First-principles data

the first transition state in the aqueous cleavage of the Ga-O bond of Ga(OH)2(H2O)-OSi(OH)3 (a cluster model of a silicate of Ga) by HF (3 further explicit waters, etchant at 1 mol/L, a path on which the metal first binds the new group; at this point: Ga-F forms) was studied in ωB97M-V/SMD//B3LYP-D4, where its Ga-O Wiberg bond order (bond to the leaving group) equals 0.65, its IAO charge on the central Ga atom equals 1.39 e, its IAO partial charge of the leaving oxygen atom equals -1.02 e and its Ga-F WBO (bond being formed) equals 0.11.